According to r2SCAN, intermetallic TiMo4 (R-3m) has an electron phonon coupling lambda of 0.23, a three lowest branches share of lambda of 25 %, a superconducting temperature of 0.00 K, a superconducting temperature anisotropic of 0.00 K, a Sommerfeld coefficient with phonon enhancement of 6.5 mJ/(K² mol of formula units) and a states of both spins at Fermi level of 0.45 per eV per atom.
According to r²SCAN+rVV10, Ca2Sb (calcium antimonide) (I4/mmm) (absolute temperature 600 K) has a lattice thermal conductivity of 1.9 W/(m K), an isotopically pure lattice thermal conductivity of 1.9 W/(m K), a lattice thermal conductivity in 100 nm grains of 1.5 W/(m K), a lattice thermal diffusivity of 1.4 mm²/s, an isochoric heat capacity of 1.32 MJ/(m³ K) and a heat capacity weighted anharmonic linewidth percent of frequency of 3.8.
According to r²SCAN and r²SCAN+rVV10, Al2SiTe (I-42d) has a refractive indices for light polarised (across c) of 3.120 and a refractive indices for light polarised (along c) of 3.097.
At the r²SCAN + SOC level, holes in hexagonal Na3Sb (P63/mmc) (remark: The undoped crystal's own electrons and holes change the coefficient by 10 μV/K or more up to 10¹⁸ per cm³ at 900 K, and the second set's often at heavier doping and lower temperature too. Those values hang on the gap, and on giving electrons and holes the same relaxation time. r2SCAN usually makes a gap too narrow. HSE06 gives these bands a gap of 0.85 eV) shows a Seebeck coefficient at 300 K (doping 1e+18 per cm³) of 473 μV/K, a Seebeck coefficient at 300 K (doping 1e+19 per cm³) of 282 μV/K, a Seebeck coefficient at 300 K (doping 1e+20 per cm³) of 138 μV/K and a Seebeck coefficient at 300 K (doping 1e+21 per cm³) of 62 μV/K.
According to r2SCAN, BaSrGeO4 (P212121) has a nearest neighbours (Ge–O) of 1.74 Å, a nearest neighbours (Sr–O) of 2.47 Å and a nearest neighbours (Ba–O) of 2.51 Å.
At the r²SCAN+U level, Na4CoAuO5 (sodium cobalt gold oxide) (Cmcm) (remark: has imaginary modes) shows a most imaginary phonon frequency of -54 cm-1, a highest phonon frequency of 762 cm-1 and a highest longitudinal phonon frequency at gamma of 762 cm-1.
According to r²SCAN + SOC, mobile holes (h⁺) in MgHgZn2Se4 (magnesium mercury zinc selenide) (I-42m) has a Seebeck coefficient at 300 K (doping 1e+18 per cm³) of 500 μV/K, a Seebeck coefficient at 300 K (doping 1e+19 per cm³) of 311 μV/K, a Seebeck coefficient at 300 K (doping 1e+20 per cm³) of 153 μV/K and a Seebeck coefficient at 300 K (doping 1e+21 per cm³) of 54 μV/K.
At the r2SCAN level, lanthanum stannate pyrochlore shows a rms displacement along one axis at 0 K (La) of 0.033 Å, a rms displacement along one axis at 0 K (Sn) of 0.029 Å and a rms displacement along one axis at 0 K (O) of 0.056 Å.
At the r2SCAN level, CaHfO3 (P4mm) shows a refractive indices for light polarised (across c) of 1.981 and a refractive indices for light polarised (along c) of 1.948.
According to r²SCAN + SOC, holes in Te2Se (R3m) (remark: The undoped crystal's own electrons and holes change the coefficient by 10 μV/K or more up to 10¹⁹ per cm³ at 600 K and up to 10²⁰ at 900 K, and the second set's often at heavier doping and lower temperature too. Those values, of which some even have their sign reversed, hang on the gap, and on giving electrons and holes the same relaxation time. r2SCAN usually makes a gap too narrow. HSE06 gives these bands a gap of 0.41 eV) has a Seebeck coefficient at 900 K (doping 1e+18 per cm³) of -10 μV/K, a Seebeck coefficient at 900 K (doping 1e+19 per cm³) of 88 μV/K, a Seebeck coefficient at 900 K (doping 1e+20 per cm³) of 339 μV/K and a Seebeck coefficient at 900 K (doping 1e+21 per cm³) of 184 μV/K.
According to HSE06 + SOC, electrons in Y2SiO4(CO3) (P-1) has a Seebeck coefficient at 900 K (doping 1e+18 per cm³) of -813 μV/K, a Seebeck coefficient at 900 K (doping 1e+19 per cm³) of -614 μV/K, a Seebeck coefficient at 900 K (doping 1e+20 per cm³) of -416 μV/K and a Seebeck coefficient at 900 K (doping 1e+21 per cm³) of -216 μV/K.
At the HSE06 + SOC level, holes in PbSe3 (P21/m) shows a Seebeck coefficient at 300 K (doping 1e+18 per cm³) of 519 μV/K, a Seebeck coefficient at 300 K (doping 1e+19 per cm³) of 324 μV/K, a Seebeck coefficient at 300 K (doping 1e+20 per cm³) of 148 μV/K and a Seebeck coefficient at 300 K (doping 1e+21 per cm³) of 41 μV/K.
According to r2SCAN, intermetallic SrMg2Ag (Cmcm) has a plasma energy of 4.5 eV, a root mean square Fermi speed of 0.62 ×10⁶ m/s, a states of both spins at Fermi level of 0.55 per eV per atom, an electron phonon coupling lambda of 0.29, a transport electron phonon coupling of 0.28 and a phonon energy below which half of the transport coupling lies of 14 meV.
According to r2SCAN, TbAsSe (Pnma) has a vibrational free energy (50 K) of 25 meV/atom, a vibrational free energy (100 K) of 20 meV/atom, a vibrational free energy (200 K) of -2 meV/atom, a vibrational free energy (298 K) of -35 meV/atom, a vibrational free energy (600 K) of -182 meV/atom and a vibrational free energy (1000 K) of -436 meV/atom.
According to r2SCAN, Sr6CaHf(BO3)6 (R-3) has a rms displacement at 298 K (B, c) of 0.080 Å, a rms displacement at 298 K (B, perpendicular to c) of 0.082 Å, a rms displacement at 298 K (O, c) of 0.093 Å and a rms displacement at 298 K (O, perpendicular to c) of 0.102 Å.
At the HSE06 + SOC level, n-type carriers in SrSc2S4 (strontium scandium sulfide) (Pnma) shows a Seebeck coefficient at 600 K (doping 1e+18 per cm³) of -535 μV/K, a Seebeck coefficient at 600 K (doping 1e+19 per cm³) of -339 μV/K, a Seebeck coefficient at 600 K (doping 1e+20 per cm³) of -156 μV/K and a Seebeck coefficient at 600 K (doping 1e+21 per cm³) of -56 μV/K.
At the r²SCAN+rVV10 and r²SCAN level, Mg4CdSe5 (magnesium cadmium selenide) (P3m1) shows a strongest Raman line of 175 cm-1, a strongest Raman line percent of area of 15, a strongest Raman line efficiency of 12 ×10⁻⁹ per cm per sr, a total Raman efficiency of 78 ×10⁻⁹ per cm per sr and a mean electronic permittivity of 4.60.
At the r2SCAN level, IrAsSe (Pca2_1) (absolute temperature 600 K) shows a lattice thermal conductivity (a) of 11 W/(m K), a lattice thermal conductivity (b) of 10 W/(m K) and a lattice thermal conductivity (c) of 12 W/(m K).
According to r2SCAN, Chevrel-phase Mo3S4 (absolute temperature 300 K) has a lattice thermal conductivity of 5.6 W/(m K), an isotopically pure lattice thermal conductivity of 5.7 W/(m K), a lattice thermal conductivity in 100 nm grains of 3.5 W/(m K), a lattice thermal diffusivity of 3.0 mm²/s, an isochoric heat capacity of 1.88 MJ/(m³ K) and a heat capacity weighted anharmonic linewidth percent of frequency of 0.91.
According to r2SCAN, Bi2O(PO4) (C2/c) has a rms displacement along one axis at 0 K (Bi) of 0.034 Å, a rms displacement along one axis at 0 K (P) of 0.044 Å and a rms displacement along one axis at 0 K (O) of 0.068 Å.
At the r2SCAN level, SrVOSe2 (C2/m) shows a volume of 19.5 Å³ per atom.
Experimentally, ZrS2 (P-3m1) has a cohesive energy of 5.98 eV per atom (heats of formation). Experimentally, ZrS2 (hexagonal, P-3m1) has a density of 3.82 g/cm³ (298 K). According to r²SCAN+rVV10, ZrS2 (R-3m) has an energy above hull of 8 meV/atom, a cohesive energy of 5.83 eV/atom and a density of 3.67 g/cm³.
According to HSE06 + SOC, n-type carriers in Ag2HgGeSeS3 (Cm) has a Seebeck coefficient at 300 K (doping 1e+18 per cm³) of -246 μV/K, a Seebeck coefficient at 300 K (doping 1e+19 per cm³) of -89 μV/K and a Seebeck coefficient at 300 K (doping 1e+20 per cm³) of -26 μV/K.
According to r²SCAN + SOC, Cu2In2TeS3 (C2) (remark: The undoped crystal's own electrons and holes change the coefficient by 10 μV/K or more up to 10¹⁹ per cm³ at 600 K and up to 10²⁰ at 900 K, and the second set's often at heavier doping and lower temperature too. Those values, of which some even have their sign reversed, hang on the gap, and on giving electrons and holes the same relaxation time. r2SCAN usually makes a gap too narrow. HSE06 gives these bands a gap of 1.01 eV) has a undoped Seebeck coefficient (300 K) of -434 μV/K, a undoped Seebeck coefficient (600 K) of -200 μV/K and a undoped Seebeck coefficient (900 K) of -132 μV/K.
At the r2SCAN level, SrYO(BO3) (Pnma) shows a rms displacement along one axis at 0 K (Sr) of 0.039 Å, a rms displacement along one axis at 0 K (Y) of 0.036 Å, a rms displacement along one axis at 0 K (B) of 0.053 Å and a rms displacement along one axis at 0 K (O) of 0.059 Å.
At the r2SCAN level, lanthanum ytterbium oxide (Pnma) shows a spontaneous polarisation of 0.0 μC/cm².
At the r2SCAN level, Ba3AgBiO6 (barium silver bismuth oxide) (R-3c) shows a vibrational free energy (50 K) of 41 meV/atom, a vibrational free energy (100 K) of 37 meV/atom, a vibrational free energy (200 K) of 19 meV/atom, a vibrational free energy (298 K) of -9 meV/atom, a vibrational free energy (600 K) of -134 meV/atom and a vibrational free energy (1000 K) of -358 meV/atom.
At the PBEsol + SOC level, CuAu-type NaBi shows a superconducting temperature at other mu star (0.10) of 0.68 K and a superconducting temperature at other mu star (0.16) of 0.17 K.
At the r2SCAN level, BaSi7N10 (Pc) shows a nearest neighbours (Si–N) of 1.66 Å and a nearest neighbours (Ba–N) of 2.88 Å.
According to r2SCAN, Y6SeO12 (R-3) has a highest phonon frequency of 664 cm-1, a highest longitudinal phonon frequency at gamma of 664 cm-1, a mean phonon frequency of 348 cm-1, a Debye temperature of the mean phonon frequency of 668 K, a widest phonon gap of 7 cm-1 and a zero point energy of 64.7 meV/atom.
According to HSE06 + SOC, BaCuSi2P3 (P2_1/m) has a undoped carriers of each sign (600 K) of 7.3e+14 per cm³ and a undoped carriers of each sign (900 K) of 5.4e+16 per cm³.
According to r²SCAN+U, α-VO(TeO3) (absolute temperature 300 K) has a lattice thermal conductivity (a) of 8.2 W/(m K), a lattice thermal conductivity (b) of 6.6 W/(m K) and a lattice thermal conductivity (c) of 8.0 W/(m K).